HSE run on As2 La2 Ni2 Si1 Sn1 (P4mm, No. 99), -0.5% isotropic strain within the (001) plane finished: theoretical bandgap = 0.00 eV
PBEsol+D3(BJ) run on Cu1 In2 S4 (P63mc, No. 186) finished: theoretical bandgap = 0.00 eV
N12 run on KSbF6 (R-3), on the lattice of KUF6 finished: theoretical bandgap = 5.25 eV
r2SCAN-L run on Al2 Nb3 (P4/mbm, No. 127), at 20 GPa finished: theoretical bandgap = 0.00 eV
PBE0-1/3 run on MgCd2Sn2Se5 (R-3m) finished: theoretical bandgap = 1.23 eV
DD-r2SCANH run on Br2 Cs1 H1 (I4/mcm, No. 140) finished: theoretical bandgap = 7.34 eV
r²SCAN run on Lu2 O6 Pt1 Zn1 (C2/m, No. 12), in the La2ZnPtO6 lattice finished: theoretical bandgap = 1.75 eV
LDA run on Ge4 Pd1 (P3121, No. 152) finished: theoretical bandgap = 0.00 eV
HSE06+D3 run on Pt1 S8 Ti1 Zr2 (P2/m, No. 10) finished: theoretical bandgap = 1.34 eV
HSE run on Cu1 In2 Na1 Se4 (I-42m, No. 121), in the AgCuIn2Se4 lattice finished: theoretical bandgap = 1.16 eV
HSE run on BaTiP2 (R-3m), on the lattice of BaHfP2 finished: theoretical bandgap = 0.00 eV
LDA run on S1 Sc4 Zr1 (C2/c, No. 15), at 2 GPa finished: theoretical bandgap = 0.00 eV
r²SCAN run on Ti4Mn3Pd (P4/mmm), -0.8% uniaxial strain along [110] (remark: doubtful) finished: theoretical bandgap = 0.00 eV
HSE12s run on TiSn3S2Se4Te2 (P3m1) finished: theoretical bandgap = 0.00 eV
optB88-vdW run on C9H8BrNO (P-1, No. 2) finished: theoretical bandgap = 2.80 eV
HSE run on Cl4 Cs2 O2 U1 (C2/m, No. 12), +2.25% isotropic strain within the (001) plane finished: theoretical bandgap = 4.21 eV